Relaxed structures from a DFT study of these cases:
- an N dangling bond (backed by two Al and one Ga) with Se in place of the N near the interface of SiO2 on the polar faces of Al0.25Ga0.75N
- an N dangling bond (backed by two Al and one Ga) near the interface of SiO2 on the polar faces of Al0.25Ga0.75N

They can include metastable forms and reference structures, such as a clean host or a free molecule. Learned potentials proposed many of the starting structures, and made any amorphous part.

A periodic cell (Al20Ga59H5N74O73SeSi33, charge +2), relaxed in HSE06:
265
Lattice="11.4786 0 0 -0.4415 11.4701 0 0.8757 -0.6175 24.9292" pbc="T T T"
N 8.464 7.168 0.447
N 2.536 8.778 0.565
N 9.455 4.191 0.651
N 6.274 4.877 0.735
N 3.333 5.672 0.717
N 0.254 6.373 0.704
N 5.462 7.89 0.746
N 4.646 11.116 0.692
N 1.951 0.402 0.788
N 1.109 3.358 0.822
N 10.446 1.255 0.927
N 7.286 1.899 0.881
N 7.649 10.283 0.934
N 4.191 2.678 0.982
Ga 10.3 7.567 1.129
Al 1.327 10.055 1.22
Ga 8.051 5.395 1.255
Ga 2.009 7.022 1.322
Al 9.292 11.081 1.334
Ga 3.772 0.868 1.411
Ga 9.048 2.475 1.427
Ga 11.22 4.639 1.355
Al 5.054 6.127 1.417
Ga 7.233 8.448 1.391
Ga 4.213 9.314 1.357
Ga 6.758 0.137 1.477
Al 0.686 1.635 1.463
Ga 5.955 3.167 1.52
Ga 2.843 3.943 1.463
N 10.313 7.733 3.091
N 1.144 9.975 3.115
N 8.078 5.447 3.228
N 9.485 10.801 3.168
N 3.76 0.851 3.337
N 0.688 1.638 3.308
N 9.017 2.413 3.346
N 11.214 4.681 3.275
N 5.043 6.208 3.296
N 2.02 7.001 3.272
N 7.196 8.466 3.299
N 4.176 9.235 3.3
N 6.813 0.106 3.374
N 5.953 3.206 3.421
N 2.85 3.993 3.374
Ga 10.819 9.509 3.787
Ga 1.982 0.319 3.906
Ga 10.379 1.129 3.913
Ga 9.437 4.215 3.946
Al 6.363 4.973 3.95
Al 3.303 5.738 3.949
Ga 0.206 6.482 3.864
Ga 8.565 7.214 3.898
Al 5.465 7.97 3.933
Al 2.426 8.753 3.898
Ga 7.704 10.267 3.927
Ga 7.258 1.895 4.017
Ga 4.167 2.661 3.992
Ga 1.076 3.431 3.971
Ga 4.614 11.028 4.002
N 10.806 9.516 5.736
N 1.967 0.333 5.825
N 10.355 1.105 5.832
N 6.364 4.976 5.827
N 3.268 5.755 5.828
N 0.214 6.458 5.82
N 8.572 7.245 5.831
N 5.452 8.021 5.812
N 2.432 8.745 5.803
N 7.231 1.848 5.926
N 4.149 2.652 5.907
N 1.026 3.442 5.881
N 9.479 4.216 5.87
N 7.67 10.31 5.862
N 4.633 11.013 5.927
Al 1.958 6.986 6.429
Al 6.808 0.09 6.509
Ga 3.725 0.844 6.513
Ga 0.646 1.619 6.488
Ga 9.026 2.396 6.474
Ga 5.933 3.194 6.523
Ga 2.81 3.961 6.486
Al 11.218 4.702 6.464
Ga 8.118 5.466 6.535
Ga 5.046 6.243 6.539
Ga 10.344 7.756 6.458
Ga 7.219 8.506 6.512
Al 4.173 9.252 6.481
Ga 1.078 10.028 6.464
Ga 9.476 10.778 6.451
N 11.212 4.676 8.336
N 1.953 6.966 8.316
N 6.793 0.108 8.389
N 3.695 0.888 8.445
N 0.677 1.579 8.416
N 9.014 2.385 8.378
N 2.832 3.924 8.402
N 10.312 7.781 8.394
N 4.202 9.232 8.376
N 1.09 10.096 8.413
N 9.476 10.767 8.373
N 5.894 3.232 8.456
N 8.064 5.448 8.471
N 5.087 6.247 8.508
N 7.168 8.483 8.459
Ga 2.404 8.762 8.931
Ga 10.34 1.099 8.989
Ga 7.24 1.912 9.035
Al 4.139 2.681 8.957
Ga 9.447 4.169 9.029
Ga 3.296 5.692 9.049
Ga 0.147 6.47 8.952
Ga 7.695 10.284 9.011
Ga 4.587 11.044 9.041
Al 1.98 0.37 9.071
Ga 1.053 3.394 9.054
Ga 8.55 7.244 9.112
Ga 10.809 9.542 9.1
Al 6.346 4.957 9.157
Al 5.451 8.011 9.164
N 4.102 2.735 10.78
N 10.32 1.116 10.881
N 9.45 4.11 10.931
N 0.177 6.492 10.869
N 2.379 8.691 10.854
N 7.723 10.294 10.917
N 2.013 0.394 11.011
N 7.272 1.919 10.973
N 1.003 3.315 10.99
N 3.218 5.731 11.017
N 8.563 7.244 11.041
N 4.547 11.028 11.015
N 6.326 4.94 11.108
N 5.365 8.084 11.141
N 10.854 9.586 11.085
Al 1.894 6.961 11.201
Ga 6.814 0.112 11.51
Ga 3.826 1.012 11.526
Ga 11.209 4.678 11.542
Al 0.566 1.541 11.573
Al 9.04 2.373 11.553
Ga 5.836 3.085 11.579
Ga 2.764 3.898 11.65
Ga 1.204 10.056 11.612
Ga 9.456 10.834 11.568
Ga 8.174 5.411 11.666
Ga 7.242 8.542 11.678
Al 3.962 9.34 11.652
Ga 4.982 6.226 11.816
Ga 10.355 7.744 11.751
O 5.062 1.968 13.014
O 2.632 9.744 13.104
O 11.716 0.947 13.183
O 9.32 2.137 13.239
H 2.814 3.799 13.171
O 6.934 -0.09 13.274
O 11.351 5.168 13.273
H 10.563 7.861 13.269
O 8.664 5.246 13.384
O 7.557 8.907 13.438
O 4.928 6.1 13.64
O 9.085 11.042 13.702
Si 10.296 1.085 13.953
Si 7.506 10.399 14.017
Si 10.047 5.246 14.203
Si 5.166 2.266 14.628
O 3.173 7.699 14.663
Si 2.941 9.287 14.689
O 6.32 3.424 14.767
O 4.348 10.031 14.889
Si 4.061 6.367 14.972
O 3.678 2.684 15.101
O 10.125 4.011 15.233
O 2.945 5.205 15.211
O 10.027 6.562 15.183
O 5.588 1.004 15.525
O 10.591 1.455 15.492
O 6.908 10.46 15.526
O 1.105 3.219 15.675
Si 2.642 3.72 15.782
O 1.812 9.595 15.812
Si 5.361 10.905 15.798
O 7.67 5.612 15.889
Si 11.021 2.949 16.015
Si 7.052 4.094 16.061
Si 8.869 6.683 16.282
O 4.937 6.574 16.361
O 8.573 8.281 16.53
O 10.819 9.738 16.637
O 8.079 3.046 16.735
O 5.854 4.268 17.141
Si 0.858 9.398 17.126
O 2.949 3.74 17.346
Si 9.386 9.424 17.349
O 4.909 10.555 17.298
O 10.563 3.051 17.58
Si 5.477 5.743 17.679
O 9.362 6.195 17.748
O 8.5 10.75 17.654
O 0.861 7.881 17.761
Si 9.004 2.985 18.07
O 1.348 10.445 18.291
O 6.802 6.262 18.519
Si 2.999 4.571 18.7
O 4.271 5.578 18.739
Si 5.308 -0.433 18.825
O 8.786 1.612 18.874
O 1.662 5.483 18.857
Si 8.323 5.781 18.914
O 9.819 8.954 18.854
Si 8.377 0.067 18.969
O 4.415 0.921 18.959
O 8.519 4.178 19.078
Si 1.24 7.025 19.102
O 6.809 -0.053 19.224
O 2.541 7.772 19.675
O 4.335 9.775 19.71
Si 1.647 -0.481 19.826
O 3.177 3.387 19.781
Si 3.564 1.838 19.999
O 2.154 1.027 20.1
O 11.509 6.941 20.229
Si 9.882 9.888 20.178
O 8.81 6.527 20.273
O 8.594 10.832 20.282
O 11.136 10.887 20.254
Si 3.199 8.961 20.526
O 2.024 10.031 20.847
Si 10.102 7.175 20.985
O 4.513 1.973 21.312
O 9.954 8.761 21.337
O 3.68 8.228 21.881
O 5.704 -0.213 22.209
Si 5.252 1.286 22.537
O 10.028 6.535 22.53
O 5.434 4.336 23.203
O 11.488 4.359 23.228
O 1.558 0.29 23.314
O 6.483 2.004 23.327
O 2.799 4.686 23.279
O 7.296 6.313 23.348
O 10.346 1.934 23.354
O 8.821 4.138 23.382
Si 3.539 8.278 23.511
O 5.545 8.699 23.515
O 7.729 10.859 23.549
O 4.558 6.666 23.62
Si 8.886 6.743 23.641
O 1.872 7.442 23.569
O 8.504 8.334 23.578
O 3.115 9.89 23.614
O 4.034 1.048 23.662
Ga 7.057 3.729 23.715
Ga 1.277 5.515 23.721
Ga 5.935 10.505 23.665
Si 10.259 3.489 23.766
Si 2.958 -0.122 23.945
Ga 11.384 0.594 23.9
Si 4.215 5.041 23.873
Si 6.109 7.252 23.951
Si 8.727 9.8 24.134
O 10.279 10.289 24.202
Se 0.571 8.573 24.253
H 2.059 2.758 24.731
H 8.104 1.239 24.789
H 5.105 2.056 24.896

A periodic cell (Al20Ga59H5N74O73SeSi33, charge +1, net moment 1 μB), relaxed in HSE06:
265
Lattice="11.4786 0 0 -0.4415 11.4701 0 0.8757 -0.6175 24.9292" pbc="T T T"
Se 10.697 9.557 0.213
N 8.438 7.095 0.498
N 2.395 8.809 0.459
N 4.62 11.079 0.604
N 9.415 4.161 0.693
N 6.232 4.874 0.749
N 3.302 5.704 0.734
N 0.197 6.392 0.701
N 5.441 7.905 0.707
N 1.938 0.451 0.838
N 1.057 3.363 0.839
N 10.355 1.169 0.924
N 7.227 1.904 0.879
N 7.719 10.333 0.861
N 4.151 2.703 0.968
Ga 4.156 9.29 1.244
Ga 3.775 0.877 1.349
Ga 11.185 4.647 1.345
Ga 8 5.357 1.28
Ga 1.943 7.029 1.284
Ga 10.204 7.45 1.25
Ga 7.222 8.485 1.321
Al 1.295 10.121 1.276
Ga 6.756 0.105 1.39
Ga 9.001 2.426 1.426
Ga 2.797 3.966 1.442
Al 5.023 6.155 1.395
Al 0.606 1.637 1.451
Ga 5.911 3.169 1.518
Al 9.335 10.986 1.52
N 10.271 7.707 3.182
N 4.123 9.229 3.233
N 1.119 9.986 3.162
N 6.775 0.092 3.324
N 3.733 0.856 3.303
N 0.629 1.637 3.311
N 11.177 4.682 3.283
N 8.038 5.44 3.255
N 5.013 6.212 3.289
N 1.98 7.011 3.26
N 7.165 8.48 3.264
N 9.432 10.805 3.336
N 8.978 2.406 3.359
N 5.916 3.204 3.425
N 2.812 3.994 3.369
Ga 10.789 9.5 3.828
Ga 1.955 0.338 3.892
Ga 9.4 4.21 3.944
Al 6.322 4.971 3.945
Al 3.269 5.745 3.924
Ga 0.182 6.47 3.883
Ga 8.504 7.215 3.913
Al 5.429 7.981 3.885
Al 2.398 8.752 3.889
Ga 4.576 11.021 3.948
Ga 10.335 1.142 3.96
Ga 7.214 1.877 3.994
Ga 4.129 2.659 3.969
Ga 1.039 3.431 3.957
Ga 7.642 10.265 3.951
N 1.941 0.339 5.822
N 6.331 4.974 5.829
N 3.238 5.756 5.816
N 0.19 6.452 5.842
N 8.531 7.247 5.85
N 5.421 8.025 5.786
N 2.408 8.742 5.804
N 10.783 9.509 5.776
N 10.327 1.114 5.875
N 7.198 1.84 5.917
N 4.119 2.65 5.897
N 0.999 3.441 5.879
N 9.448 4.214 5.878
N 7.626 10.307 5.887
N 4.603 11.009 5.897
Al 1.934 6.984 6.426
Al 6.77 0.089 6.503
Ga 3.702 0.841 6.494
Ga 0.625 1.623 6.49
Ga 8.987 2.399 6.475
Ga 5.901 3.188 6.507
Ga 2.784 3.961 6.468
Al 11.19 4.696 6.463
Ga 8.085 5.463 6.53
Ga 5.015 6.247 6.517
Ga 10.312 7.747 6.462
Ga 7.178 8.504 6.514
Al 4.148 9.253 6.462
Ga 1.058 10.03 6.458
Ga 9.442 10.776 6.451
N 11.19 4.669 8.339
N 1.934 6.964 8.32
N 6.766 0.108 8.388
N 3.676 0.885 8.437
N 0.657 1.577 8.421
N 8.985 2.384 8.383
N 5.871 3.229 8.449
N 2.814 3.922 8.394
N 10.286 7.775 8.401
N 4.183 9.232 8.367
N 1.071 10.094 8.414
N 9.45 10.764 8.379
N 8.042 5.444 8.472
N 5.065 6.247 8.499
N 7.14 8.48 8.465
Al 4.12 2.678 8.947
Ga 0.125 6.465 8.944
Ga 2.385 8.761 8.921
Ga 10.316 1.098 8.98
Ga 7.214 1.911 9.032
Ga 1.037 3.392 9.046
Ga 9.423 4.166 9.026
Ga 3.279 5.688 9.038
Ga 7.668 10.283 9.007
Ga 4.565 11.041 9.035
Al 1.962 0.368 9.059
Al 6.325 4.954 9.145
Ga 8.523 7.24 9.109
Ga 10.786 9.539 9.088
Al 5.427 8.009 9.158
N 4.089 2.729 10.777
N 10.305 1.114 10.876
N 9.438 4.106 10.93
N 0.16 6.489 10.862
N 2.364 8.688 10.85
N 7.704 10.293 10.916
N 1.999 0.388 11.002
N 7.259 1.917 10.973
N 0.993 3.311 10.984
N 3.205 5.727 11.014
N 8.543 7.243 11.042
N 4.534 11.024 11.014
N 6.316 4.935 11.1
N 5.348 8.081 11.14
N 10.837 9.582 11.079
Al 1.879 6.956 11.186
Ga 6.8 0.112 11.514
Ga 3.81 1.005 11.508
Ga 11.2 4.675 11.528
Al 0.554 1.539 11.558
Al 9.028 2.369 11.55
Ga 5.824 3.084 11.576
Ga 2.751 3.894 11.648
Ga 1.186 10.052 11.589
Ga 9.44 10.832 11.555
Ga 8.164 5.409 11.664
Ga 10.337 7.74 11.743
Ga 7.225 8.542 11.678
Al 3.946 9.336 11.654
Ga 4.974 6.221 11.803
O 5.071 1.983 13.02
O 2.664 9.732 13.103
O 11.718 0.945 13.169
O 9.319 2.132 13.237
H 2.806 3.787 13.17
O 6.942 -0.077 13.279
O 11.378 5.16 13.258
H 10.549 7.854 13.26
O 8.691 5.258 13.377
O 7.544 8.914 13.439
O 4.963 6.072 13.628
O 9.09 11.04 13.704
Si 10.302 1.082 13.946
Si 7.508 10.405 14.021
Si 10.076 5.242 14.191
Si 5.196 2.274 14.632
O 3.245 7.701 14.652
Si 2.989 9.283 14.685
O 6.363 3.42 14.768
O 4.381 10.048 14.893
Si 4.116 6.361 14.967
O 3.718 2.704 15.125
O 10.156 3.999 15.212
O 2.983 5.219 15.218
O 10.077 6.55 15.179
O 5.613 1.015 15.536
O 10.623 1.454 15.481
O 6.927 10.472 15.537
O 1.145 3.225 15.667
Si 2.676 3.738 15.797
O 1.868 9.572 15.815
Si 5.382 10.917 15.819
O 7.73 5.59 15.891
Si 11.061 2.948 16
Si 7.104 4.076 16.063
O 5.013 6.567 16.34
Si 8.925 6.664 16.287
O 8.622 8.26 16.527
O 10.893 9.671 16.636
O 8.126 3.016 16.73
O 5.91 4.261 17.145
Si 0.938 9.396 17.149
Si 9.454 9.393 17.347
O 4.918 10.568 17.314
O 2.965 3.774 17.363
O 10.613 3.055 17.564
O 8.584 10.734 17.632
Si 5.555 5.749 17.668
O 9.433 6.173 17.745
O 1.025 7.922 17.866
Si 9.058 2.966 18.063
O 1.401 10.515 18.25
O 6.882 6.262 18.502
Si 3.084 4.594 18.723
O 4.35 5.609 18.726
O 9.874 8.921 18.846
Si 5.372 -0.449 18.858
O 8.871 1.588 18.861
O 1.77 5.518 18.93
Si 8.396 5.765 18.917
Si 8.457 0.044 18.953
O 4.466 0.888 19.044
O 8.564 4.156 19.063
O 6.885 -0.055 19.181
Si 1.348 7.051 19.218
O 4.449 9.732 19.73
Si 1.689 -0.421 19.785
O 3.313 3.409 19.785
O 2.611 7.777 19.906
O 2.131 1.115 20.028
Si 3.593 1.843 20.036
Si 9.939 9.842 20.183
O 11.197 10.842 20.235
O 8.883 6.48 20.281
O 11.563 6.916 20.256
O 8.657 10.8 20.263
Si 3.291 9.046 20.63
O 2.145 10.173 20.802
Si 10.163 7.126 21.029
O 9.984 8.712 21.325
O 4.453 1.935 21.402
O 5.747 -0.241 22.143
O 3.749 8.522 22.098
O 10.095 6.457 22.547
Si 5.283 1.229 22.563
O 5.381 4.222 23.238
O 1.712 7.293 23.247
O 6.513 1.972 23.326
O 11.505 4.297 23.298
O 6.142 8.656 23.252
O 10.213 1.942 23.381
O 8.817 4.182 23.423
O 2.783 4.653 23.361
O 7.365 6.244 23.377
O 1.541 0.748 23.478
Si 2.908 8.322 23.485
Ga 6.02 10.407 23.548
O 7.793 10.886 23.531
O 4.654 6.629 23.578
O 8.741 8.267 23.646
O 2.412 9.887 23.61
O 10.318 10.321 23.627
O 4.12 0.869 23.708
Ga 7.043 3.737 23.72
Ga 1.249 5.57 23.661
Si 8.94 6.657 23.664
Si 10.235 3.488 23.806
Ga 11.282 0.614 23.886
Si 4.218 5.068 23.865
Si 6.147 7.23 23.865
Si 2.822 -0.029 23.998
Si 8.816 9.799 24.031
H 1.979 2.759 24.746
H 8.06 1.264 24.784
H 5.089 2.109 24.884

A periodic cell (Al20Ga59H5N74O73SeSi33), relaxed in HSE06:
265
Lattice="11.4786 0 0 -0.4415 11.4701 0 0.8757 -0.6175 24.9292" pbc="T T T"
Se 10.774 9.534 0.185
N 8.463 7.148 0.489
N 2.44 8.759 0.554
N 9.432 4.176 0.691
N 0.227 6.366 0.747
N 5.455 7.913 0.734
N 4.598 11.071 0.674
N 1.077 3.339 0.847
N 6.252 4.884 0.763
N 3.329 5.69 0.759
N 7.747 10.362 0.843
N 1.949 0.395 0.862
N 10.376 1.161 0.894
N 7.24 1.922 0.885
N 4.171 2.685 1.006
Ga 8.031 5.394 1.257
Ga 1.962 7.016 1.33
Ga 10.28 7.534 1.252
Ga 7.254 8.523 1.313
Ga 4.156 9.28 1.304
Al 1.274 10.046 1.309
Ga 6.776 0.11 1.367
Ga 3.763 0.859 1.398
Al 0.622 1.602 1.434
Ga 9.03 2.418 1.397
Ga 11.202 4.636 1.355
Al 5.048 6.158 1.414
Ga 5.933 3.176 1.528
Ga 2.813 3.949 1.454
Al 9.4 10.948 1.46
N 10.294 7.689 3.215
N 1.147 9.97 3.216
N 6.791 0.091 3.323
N 3.744 0.851 3.347
N 0.648 1.622 3.307
N 8.997 2.4 3.347
N 11.196 4.665 3.299
N 8.055 5.441 3.252
N 5.031 6.209 3.309
N 1.999 6.994 3.307
N 7.187 8.482 3.266
N 4.147 9.22 3.288
N 9.457 10.795 3.31
N 5.933 3.203 3.44
N 2.828 3.986 3.386
Ga 10.807 9.487 3.824
Ga 1.964 0.319 3.904
Ga 10.348 1.126 3.935
Ga 9.413 4.202 3.932
Al 6.346 4.969 3.944
Al 3.287 5.734 3.94
Ga 0.192 6.456 3.894
Ga 8.53 7.213 3.907
Al 5.457 7.978 3.897
Al 2.417 8.741 3.919
Ga 7.67 10.27 3.929
Ga 7.236 1.871 3.982
Ga 4.147 2.655 3.978
Ga 1.052 3.412 3.956
Ga 4.601 11.017 3.958
N 1.953 0.332 5.841
N 6.348 4.968 5.835
N 3.256 5.746 5.837
N 5.441 8.016 5.802
N 2.425 8.731 5.837
N 10.795 9.503 5.787
N 10.34 1.106 5.866
N 7.214 1.834 5.916
N 4.135 2.644 5.912
N 1.013 3.43 5.885
N 9.461 4.207 5.878
N 0.205 6.44 5.863
N 8.544 7.24 5.856
N 7.643 10.303 5.882
N 4.62 11.003 5.913
Al 1.947 6.972 6.435
Ga 9.456 10.77 6.444
Al 6.788 0.083 6.497
Ga 3.715 0.834 6.493
Ga 0.633 1.614 6.486
Ga 9.003 2.391 6.464
Ga 5.92 3.182 6.501
Ga 2.796 3.95 6.47
Al 11.202 4.685 6.46
Ga 8.102 5.457 6.526
Ga 5.034 6.239 6.519
Ga 10.325 7.74 6.458
Ga 7.198 8.501 6.509
Al 4.166 9.246 6.466
Ga 1.068 10.022 6.46
N 11.199 4.659 8.342
N 1.945 6.954 8.335
N 6.779 0.102 8.389
N 3.686 0.878 8.443
N 0.665 1.571 8.425
N 8.997 2.378 8.38
N 2.822 3.913 8.4
N 10.296 7.768 8.405
N 4.197 9.225 8.375
N 1.081 10.088 8.422
N 9.46 10.759 8.38
N 5.883 3.223 8.451
N 8.053 5.438 8.476
N 5.078 6.24 8.506
N 7.153 8.475 8.469
Al 4.13 2.671 8.94
Ga 0.132 6.456 8.94
Ga 2.397 8.756 8.916
Ga 10.325 1.092 8.976
Ga 7.226 1.905 9.023
Ga 1.045 3.384 9.044
Ga 9.433 4.159 9.022
Ga 3.293 5.678 9.035
Ga 7.68 10.277 9.001
Ga 4.577 11.035 9.028
Al 1.97 0.361 9.055
Al 6.336 4.948 9.143
Ga 8.534 7.234 9.106
Ga 10.796 9.531 9.083
Al 5.44 8.002 9.156
N 4.096 2.724 10.772
N 2.373 8.683 10.847
N 10.311 1.109 10.876
N 9.444 4.1 10.93
N 0.167 6.482 10.863
N 7.711 10.286 10.915
N 2.003 0.383 11.003
N 7.266 1.911 10.969
N 0.999 3.305 10.987
N 3.215 5.719 11.014
N 8.551 7.237 11.043
N 4.541 11.018 11.013
N 6.322 4.93 11.102
N 5.356 8.075 11.143
N 10.844 9.575 11.079
Al 1.888 6.95 11.165
Ga 6.806 0.107 11.506
Ga 3.813 0.998 11.494
Al 9.033 2.363 11.546
Ga 11.206 4.67 11.527
Ga 9.447 10.825 11.544
Al 0.558 1.532 11.557
Ga 5.83 3.078 11.566
Ga 2.759 3.888 11.643
Al 3.952 9.329 11.647
Ga 1.193 10.044 11.584
Ga 8.169 5.403 11.659
Ga 10.346 7.733 11.74
Ga 7.233 8.536 11.675
Ga 4.979 6.216 11.803
O 5.076 1.983 13.013
O 2.654 9.728 13.099
O 11.715 0.942 13.171
O 9.317 2.127 13.235
H 2.812 3.783 13.165
O 6.94 -0.082 13.272
O 11.367 5.156 13.26
H 10.554 7.849 13.258
O 8.681 5.25 13.377
O 7.542 8.909 13.439
O 4.953 6.079 13.631
O 9.085 11.036 13.713
Si 10.298 1.077 13.945
Si 7.503 10.401 14.019
Si 10.066 5.241 14.19
Si 5.19 2.279 14.621
O 3.232 7.704 14.663
Si 2.969 9.285 14.684
O 6.349 3.433 14.761
O 4.358 10.058 14.892
Si 4.101 6.36 14.968
O 3.707 2.7 15.107
O 10.148 4.001 15.215
O 2.968 5.215 15.21
O 10.06 6.55 15.177
O 5.614 1.024 15.523
O 10.615 1.453 15.479
O 6.907 10.465 15.53
O 1.134 3.222 15.667
Si 2.668 3.733 15.788
O 1.835 9.573 15.801
Si 5.367 10.924 15.812
O 7.711 5.598 15.884
Si 11.049 2.946 16.001
Si 7.09 4.083 16.059
O 4.989 6.56 16.348
Si 8.906 6.671 16.283
O 8.604 8.267 16.517
O 10.859 9.701 16.622
O 8.114 3.021 16.717
O 5.897 4.257 17.143
Si 0.899 9.391 17.134
O 2.973 3.76 17.349
Si 9.424 9.408 17.342
O 4.895 10.594 17.305
O 10.596 3.051 17.563
O 8.542 10.742 17.622
Si 5.53 5.739 17.675
O 9.407 6.176 17.74
O 0.941 7.896 17.808
Si 9.039 2.965 18.057
O 1.386 10.48 18.251
O 6.857 6.258 18.501
Si 3.049 4.584 18.712
O 4.324 5.589 18.731
O 9.843 8.937 18.835
Si 5.338 -0.432 18.853
O 8.843 1.589 18.852
O 1.728 5.507 18.87
Si 8.373 5.765 18.916
Si 8.425 0.045 18.953
O 4.449 0.916 19.042
O 8.541 4.155 19.051
O 6.853 -0.048 19.181
Si 1.293 7.038 19.166
O 4.397 9.745 19.695
Si 1.667 -0.452 19.791
O 3.243 3.403 19.781
O 2.57 7.785 19.788
O 2.115 1.083 20.025
Si 3.556 1.843 20.045
O 11.532 6.895 20.229
Si 9.912 9.85 20.185
O 11.164 10.854 20.204
O 8.859 6.475 20.276
O 8.622 10.799 20.257
Si 3.256 9.009 20.586
O 2.1 10.123 20.808
Si 10.141 7.123 21.025
O 9.974 8.705 21.299
O 4.402 1.959 21.413
O 3.759 8.388 21.977
O 5.671 -0.224 22.166
Si 5.229 1.253 22.583
O 10.051 6.501 22.55
O 5.438 4.378 23.223
O 6.445 2.029 23.324
O 11.488 4.39 23.289
O 1.816 7.264 23.284
O 6.008 8.673 23.287
O 1.572 0.538 23.44
O 10.324 1.997 23.354
O 8.81 4.148 23.415
O 2.8 4.609 23.4
O 7.358 6.298 23.395
O 10.1 10.502 23.373
Si 3.103 8.2 23.484
O 4.568 6.701 23.635
O 8.652 8.361 23.609
O 2.781 9.828 23.638
Ga 5.871 10.419 23.616
O 8.041 -0.528 23.662
Ga 7.049 3.755 23.732
Ga 1.283 5.579 23.717
Si 8.926 6.774 23.677
Ga 11.297 0.579 23.827
O 4.093 0.919 23.753
Si 10.256 3.522 23.799
Si 4.215 5.083 23.901
Si 6.13 7.256 23.906
Si 2.885 -0.123 24.02
Si 8.761 9.915 23.977
H 8.059 1.261 24.791
H 2.011 2.752 24.755
H 5.101 2.066 24.921
